Simulation summary

Crystal & System & Theory & Remark & Result \\
\hline
NH3(ads) → NH2(ads) + H(ads) on acetylacetonate-covered Mo(321) (1.8 ligands/nm²) & 1.67 nm² cell, acac: acetylacetonate & harmonic transition-state theory on r2SCAN+rVV10//rev-vdW-DF2 & the same calculation in rev-vdW-DF2 missed its lab check on clean surfaces' barriers; the layer has a lower arrangement that the search missed; any barrier to entering the layer is left out & log10(reaction probability per collision from the gas) at 300 °C, site blocking by the layer ignored 0.0 \\
reaction TiCpCl3* → TiCl3* + (Cp)* on Al-terminated γ-TiAl(110) precovered with 5.8 C2H5 per nm² & 1.37 nm² cell & harmonic transition-state theory on RPBE//rev-vdW-DF2 & the surface itself rearranges; the layer rearranges into a higher form than its reference, and a lower one may exist; may include a further rebuilding of the surface; only an estimate, as no saddle converged; may be too fast, as any rise to the separated fragments isn't counted & log10(reaction probability per collision from the gas) at 300 °C, site blocking by the layer ignored -55.6 \\
dissociation of adsorbed Nb(CH3)3Cl2 into adsorbed Nb(CH3)2Cl2 and CH3 on Si-terminated NbSi2(10-12) with 7.8 preadsorbed Cl atoms per nm² & 1.53 nm² cell & harmonic transition-state theory on r2SCAN+rVV10//rev-vdW-DF2 & the same calculation in rev-vdW-DF2 missed its lab check on clean surfaces' barriers; the layer has a lower arrangement that the search missed; the surface itself rearranges; any barrier to entering the layer is left out; DFT didn't follow the whole path; may be too fast, as any rise to the separated fragments isn't counted & log10(reaction probability per collision from the gas) at 300 °C, site blocking by the layer ignored -6.3 \\
SiH3N(CH3)2* → SiH2N(CH3)2* + H* on F-precovered, Si-terminated tetragonal MoSi2(112) (14.5 F/nm²) & 1.24 nm² cell & harmonic transition-state theory on optB88-vdW//rev-vdW-DF2 & the same calculation in rev-vdW-DF2 missed its lab check on clean surfaces' barriers; the layer has a lower arrangement that the search missed; the barrier may be too high, as the path starts above the reactants' lowest state; the surface itself rearranges; the layer rearranges into a higher form than its reference, and a lower one may exist; may include a further rebuilding of the surface; may be too fast, as any rise to the separated fragments isn't counted & log10(reaction probability per collision from the gas) at 300 °C, site blocking by the layer ignored -8.3 \\
reaction Ru(tmm)(CO)3* → Ru(CO)3* + tmm* on Ru(10-15) precovered with 2.4 tmm per nm² & 1.69 nm² cell, tmm: trimethylenemethane & harmonic transition-state theory on RPBE//rev-vdW-DF2 & the barrier may be far too high, as the path may not begin at the reactant's lowest pose; may be too fast, as any rise to the separated fragments isn't counted & log10(reaction probability per collision from the gas) at 300 °C, site blocking by the layer ignored -19.2 \\
RhF6* → RhF5* + F* on Rh(111) already carrying 7.9 × 10¹⁴ CO/cm² & 1.01 nm² cell & harmonic transition-state theory on rev-vdW-DF2 & this method missed its lab check on clean surfaces' barriers; any barrier to entering the layer is left out; may be too fast, as any rise to the separated fragments isn't counted & log10(reaction probability per collision from the gas) at 300 °C, site blocking by the layer ignored 0.0 \\
the reaction Ir(hfac)(CO)2* → Ir(hfac)(CO)* + CO* on Ir(211) precovered with 5.5 CH3 per nm² & 1.82 nm² cell, hfac: hexafluoroacetylacetonate & harmonic transition-state theory on RPBE//rev-vdW-DF2 & the saddle has no imaginary mode on a rigid slab; may be too fast, as any rise to the separated fragments isn't counted & log10(reaction probability per collision from the gas) at 300 °C, site blocking by the layer ignored -14.9 \\
dissociation of Co(CO)3(NO)* into Co(CO)3* and NO* on the Co/Si-terminated CoSi(100) surface precovered with 13.7 Si atoms per nm² & 1.17 nm² cell & harmonic transition-state theory on r2SCAN+rVV10//rev-vdW-DF2 & the same calculation in rev-vdW-DF2 missed its lab check on clean surfaces' barriers; the surface itself rearranges; the slab's lower magnetic state isn't used; may be too fast, as any rise to the separated fragments isn't counted & reactive sticking coefficient at 300 °C (log10) 0.0 \\